L12 FeNi3 (No. 221) was studied in DFT (PBEsol), where its calculated bandgap energy equals 0.0 eV. Within DFT (PBEsol), Li2AgHF2 (No. 164) (under biaxial strain of -3% in the (0001) plane) is found to have a calculated bandgap energy of 0.0 eV.